amorphous InGaZnO4 (cooled at 3 K/ps), Ga atom (with a share of the trapped electrons; neighbours O at 1.83, 1.83 and 1.91 Å; nearest metal Zn at 2.57 Å; 1.46 Å from the defect) at an O vacancy (charge 0; the missing O was bonded to 2 In, 1 Ga and 1 Zn; nearest metals Ga at 1.5 Å, Zn at 1.8 Å, In at 2.0 Å, In at 2.5 Å and Zn at 3.3 Å) | r2SCAN meta-GGA (remark: such values missed their lab check; a learned potential made the glass; the sign means little, as η is near 1) | ⁷¹Ga QCC (C_Q): 13.1 MHz | electric field gradient asymmetry parameter: 0.90
amorphous phase of In-Ga-Zn-O with 2:2:1 cation stoichiometry, O atom (bonded to 2 In and 2 Ga at 1.88 to 2.40 Å), quenched structure 4, no defects | HSE06 on r2SCAN geometries (remark: such values missed their lab check; a learned potential made the glass; the sign means little, as η is near 1) | electric quadrupole coupling constant C_Q of the O-17 nucleus: 1.44 MHz
Ru in P6₃/mmc, step edge parallel to [1̄21̄0] between (101̄0) terraces, one-layer step derived from non-reconstructed vicinal (202̄1), 8.5 Å terraces capped by a narrowly spaced plane pair, second most energetically favorable edge termination at the PBEsol level, its lowest-coordination site being Ru with 6 nearest neighbors | DFT (PBEsol) (remark: the same calculation in r2SCAN+rVV10 missed its lab check) | step energy per repeat unit along the edge: 783 meV | step line energy: 291.5 meV/Å
amorphous indium-gallium oxide (3:1 In:Ga), O atom (bonded to 2 In and 1 Ga; 3.15 Å from the defect) at an O vacancy (charge 0; the missing O was bonded to 2 In and 1 Ga; nearest metals Ga at 1.6 Å, In at 2.0 Å, In at 2.2 Å, Ga at 3.0 Å and In at 3.5 Å) | LAK on r2SCAN geometries (remark: such values missed their lab check; a learned potential made the glass; the sign means little, as η is near 1) | electric quadrupole coupling constant C_Q of the O-17 nucleus: 4.33 MHz
(314̄0)-plane 180° domain wall of wz-GaN, IDB*, kink density 1 per 3.5 cells, wall displacement via kink migration, εxx = εyy = -4% with z along the polar axis | HSE06 on r2SCAN+rVV10 geometries (remark: not checked against measurements; small changes of the gap are unreliable) | calculated band-gap energy (of a single domain, on the supercell's k-mesh): 3.33 eV | calculated band-gap energy (with the walls, on the supercell's k-mesh): 3.44 eV | valence band maximum referenced to the monodomain VBM: -0.03 eV | CBM relative to the single-domain CBM: 0.08 eV
Mo₂IrB₂ in Pnnm, r2SCAN-relaxed structure, c < a < b | r2SCAN + spin-orbit coupling + Boltzmann transport with a constant mean free path (remark: the same calculation in r2SCAN missed its lab check; the mean Hall coefficient's sign depends on the scattering that is assumed) | Hall carrier concentration nH at 295 K (from the magnitude of the mean RH): 3.59 ×10²² cm⁻³ | Hall-effect mobility at 295 K per nm of carrier mean free path: 1.01 cm²/(V s)
clean Mo(110), Cl atom (bonded to Si, and to Mo of the surface; one of 3 alike) of intact adsorbed SiCl4, adsorption density 0.89 nm⁻² | r2SCAN+rVV10 (remark: at best metastable, as a reacted form is lower) | Cl-Si bond distance: 2.05 angstrom | d(Cl–Mo_surf): 2.75 angstrom | vertical distance above the highest heavy atom of the adsorbate-free surface: 2.8 angstrom
free-standing h-BN monolayer with one B vacancy and one Ni adatom, at 2% biaxial tensile strain, adsorption minimum, periodically repeated 71-atom sheet | HSE06+rVV10 on r2SCAN+rVV10 geometries | absolute HOMO level on the vacuum scale, atom side: -6.24 eV | ε_LUMO relative to E_vac on the atom's side: -4.43 eV
m-ZrO₂, complex formed by substitutional N on the O site and substitutional Nb on the Zr site, net charge 0, oxygen site of coordination number 4, defect symmetry C1 | PBEsol at r2SCAN's lattice | N–Nb bond length at the defect: 1.958 angstrom
wurtzite AlN, substitutional O on the N site, ground-state configuration in each charge state | r2SCAN meta-GGA (remark: not checked against measurements) | relaxation volume in charge state -1 with the Fermi level at the valence band maximum: 5.1 Å³ | relaxation volume in charge state -1 with the Fermi level at the conduction band minimum: -1.7 Å³ | strain derivative of the defect formation energy, dE_f/dε, for biaxial tension in the (001) plane, q = -1, EF at the VBM: -153 meV/% | strain sensitivity of the defect formation energy under [100] uniaxial tensile stress, signed minimum over orientations (q = -1, Fermi level at VBM): -69 meV/% | upper limit over orientations of the formation energy vs. tensile strain slope, uniaxial stress along [100], charge -1, Fermi energy at the valence band edge: -26 meV/%
GaN (wurtzite), Zn content 4.17% and Si content 4.17% of cation sites, fully relaxed, single Ga₄₄Zn₂Si₂N₄₈ SQS | r2SCAN meta-GGA (remark: not checked against measurements) | thickness-mode electromechanical coupling coefficient kt²: 1.4 %
a free-standing (111) film of 4 cation layers cut from polar orthorhombic (Pca21) Hf0.5Zr0.5O2, polar axis c, Hf and Zr in alternate planes, with 1 × (OH⁻ added on the positive face and H⁺ added on the negative face) per 45 Å² cell | LDA on r2SCAN+rVV10 geometries (remark: not checked against measurements; sensitive to the arrangement of H) | vacuum level on the side the polarization points toward minus that on the opposite side: 0.43 eV
Ti(NH₃)Cl* dissociation into TiCl* and NH₃* on the N/Ti-terminated TiN(100) surface | rev-vdW-DF2 | transition-state Ti–N bond length for the bond being broken: 2.68 angstrom | magnitude of the imaginary vibrational wavenumber at the saddle point, slab kept rigid: 114 cm-1 | net charge on the adsorbate at the saddle point (Bader partitioning): 0.21 e | ZPVE correction to the forward barrier height: -0.02 eV
freestanding HfO₂ membrane with (101) faces and 8 cation layers, derived from the polar oIII polymorph (Pca2_1), polar along c, both faces bare | PBEsol on r2SCAN+rVV10 geometries (remark: not checked against measurements; includes the effect of the field from its faces' net charge; it may have no barrier to the lower form; only metastable) | surface excess energy per unit area relative to the parent crystal, averaged over both sides: 1.970 J/m² | E_rel (reference: bulk monoclinic P21/c): 619.3 meV per cation
AlN (wurtzite), Ca content 8.33% and Si content 8.33% of cation sites, (0001) layer biaxially strained by -3%, one Al₄₀Ca₄Si₄N₄₈ quasirandom cell, no configurational averaging | r2SCAN+rVV10 | mass per unit volume: 3.397 g/cm3 | effective polar phonon frequency perpendicular to c: 678 cm-1 | effective polar phonon frequency along c: 612 cm-1
the aqueous cleavage of the Si-O bond of Si(CH3)3-OSi(OH)3 (a cluster model of a silylated oxide or low-k film) by HF with HCl, 3 further explicit waters, etchant at 1 mol/L, its parts already together, direct path with no adduct | B3LYP-D4/C-PCM (remark: this method missed its lab check) | Gibbs free energy rise ΔG (25 °C, between the two barrier-defining points of ωB97M-V): 98.6 kJ/mol